[GFN1-xTB (tight binding)] cubic aluminum phosphide, +1.6% biaxial strain in the (110) plane: V/N = 22.0 Å^3/atom
[DFT (r2SCAN)] tetragonal Tl₂Te₅ (I4/m): V/N = 36.5 Å^3/atom
[SevenNet-l3i5 (machine-learned potential)] monoclinic Pb₂WO₅ (C2/m): V/N = 18.9 Å^3/atom
[DFT-LDA] cubic ordered BeSe₀.₇₅S₀.₂₅ (P4̄3m), -3% biaxial strain in the (111) plane (remark: doubtful; without LO-TO splitting): highest optical phonon frequency at Γ = 698 cm-1
[RPBE] tetragonal Pb₂MnHgO₄ (P4/mmm), at 7.5 GPa: net spin moment = 0.00 μ_B/atom
[PET-OMAD-S (machine-learned potential)] monoclinic Ir₂B₃ (C2/m), +1.5% uniaxial strain along [001]: E(ε) − E(0) = 1.749 meV/atom, longitudinal stress in uniaxial tension (+) or compression (−) = 3.733 GPa
[DFT (PBEsol)] orthorhombic CoPt₂NiAl₄ (Amm2), +1.5% biaxial strain in the (001) plane: d_max from Al to its first coordination shell = 3.129 Å, relative change in the (001) interplanar spacing = -1.653 %
[PET-OMat-S (machine-learned potential)] B2 NbRu (remark: doubtful: the cell is unstable against strain in DFT): elastic stiffness c11 = 200.8 GPa, elastic stiffness c12 = 236.7 GPa, elastic stiffness c44 = 57.11 GPa
[DFT (PBEsol)] monoclinic strontium zinc tungstate, +0.75% uniaxial strain along [010]: computed E_g = 3.00 eV
[PBE+U] monoclinic Eu₃Ga₂As₄ (C2/c): net spin moment = 2.33 μ_B/atom
[optB88-vdW] TaB (Fm-3m), on the lattice of TaC (remark: without LO-TO splitting): highest optical phonon frequency at Γ = 648 cm-1
[DFT (PBE)] orthorhombic HfV₂O₆ (C222), spins alternating (110) planes: V/N = 20.6 Å^3/atom
[DFT (r2SCAN)] MgCd3Se4 (Amm2), -3% uniaxial strain along [100]: hole effective mass (harmonic mean over directions) = 0.311 mₑ, E(ε) − E(0) = 3.755 meV/atom, longitudinal stress in uniaxial tension (+) or compression (−) = -1.421 GPa
[optB88-vdW] orthorhombic Zr₃NbN₄ (Imma) (remark: doubtful: it includes the strain energy of another functional's geometry): ΔE relative to the P4/mmm configuration = 0.169 meV/atom
[rev-vdW-DF2] monoclinic AsGaSe₂Te (Cm): D_calc = 5.871 g cm⁻³, average distance from each atom to its closest neighbor = 2.657 Å, unit-cell edge length a = 18.95 Å, b-axis lattice constant = 3.857 Å, unit-cell parameter c = 6.710 Å, ∠(a, c) of the conventional cell = 97.03 deg
[DFT (PBE)] hexagonal TaSi (P6₃/mmc): near-Fermi-level density of states (DOS, window half-width ≈ 0.2 eV) = 0.835 states/eV per atom